Calculated properties

Task: estimate the PBEsol on r²SCAN geometries result for vacancy-assisted Sb migration in AlV2C (space group P63/mmc) (Al-site substitutional–vacancy pair, vacancy also on the Al site) (remark: not checked against measurements).
Answer: solute–vacancy binding enthalpy at 0 K (positive when the pair is bound) 0.52 eV

Q: What does PBEsol on r²SCAN geometries give for Cd migration by the vacancy mechanism in ScAl (space group Pm-3m) (on Al's site, paired with a vacancy of Al) (remark: not checked against measurements)?
A: The solute–vacancy binding enthalpy at 0 K (positive when the pair is bound) is 0.01 eV.

Task: estimate the r²SCAN result for vacancy-assisted Co migration in Al3Ru2 (space group I4/mmm) (Al-site substitutional–vacancy pair, vacancy also on the Al site) (remark: not checked against measurements).
Answer: solute–vacancy binding enthalpy at 0 K (positive when the pair is bound) 0.13 eV

Task: estimate the RPBE on r²SCAN geometries result for Co migration by the vacancy mechanism in HfB2 (space group P6/mmm) (on Hf's site, paired with a vacancy of Hf) (remark: not checked against measurements; may not be converged with the cell's size).
Answer: solute–vacancy binding enthalpy at 0 K (positive when the pair is bound) -0.03 eV

Task: estimate the PBEsol on r²SCAN geometries result for vacancy-assisted Bi migration in AlRh (space group Pm-3m) (Rh-site substitutional–vacancy pair, vacancy also on the Rh site) (remark: not checked against measurements; may not be converged with the cell's size).
Answer: solute–vacancy binding enthalpy at 0 K (positive when the pair is bound) 0.39 eV

Q: What does r²SCAN give for Be migration by the vacancy mechanism in NiAl (space group Pm-3m) (on Ni's site, paired with a vacancy of Ni) (remark: not checked against measurements)?
A: The solute–vacancy binding enthalpy at 0 K (positive when the pair is bound) is 0.02 eV.

Task: estimate the optB86b-vdW on r²SCAN geometries result for vacancy-assisted Ir migration in TiSi (space group Pnma) (substituting for Si, with an Si vacancy partner, cell setting b < c < a) (remark: not checked against measurements).
Answer: solute–vacancy binding enthalpy at 0 K (positive when the pair is bound) 0.42 eV

Task: estimate the r²SCAN result for vacancy-assisted Fe migration in HfC (space group Fm-3m) (Hf-site substitutional–vacancy pair, vacancy also on the Hf site) (remark: not checked against measurements).
Answer: solute–vacancy binding enthalpy at 0 K (positive when the pair is bound) 1.37 eV

Q: What does RPBE on r²SCAN geometries give for vacancy-assisted Mn migration in MoP (space group P-6m2) (P-site substitutional–vacancy pair, vacancy also on the P site) (remark: not checked against measurements)?
A: The solute–vacancy binding enthalpy at 0 K (positive when the pair is bound) is 0.01 eV.

Q: What does RPBE on r²SCAN geometries give for Ti migration by the vacancy mechanism in RhSi (space group Pnma) (on Rh's site, paired with a vacancy of Rh, axes b < a < c) (remark: not checked against measurements)?
A: The solute–vacancy binding enthalpy at 0 K (positive when the pair is bound) is 0.28 eV.

Task: estimate the r²SCAN result for K migration by the vacancy mechanism in IrAl (space group Pm-3m) (on Al's site, paired with a vacancy of Al) (remark: not checked against measurements; the ideal crystal is unstable in this method; may not be converged with the cell's size).
Answer: solute–vacancy binding enthalpy at 0 K (positive when the pair is bound) -0.33 eV

Task: estimate the RPBE on r²SCAN geometries result for Hf migration by the vacancy mechanism in PtAl2 (space group Fm-3m) (on Al's site, paired with a vacancy of Al) (remark: not checked against measurements).
Answer: solute–vacancy binding enthalpy at 0 K (positive when the pair is bound) 0.17 eV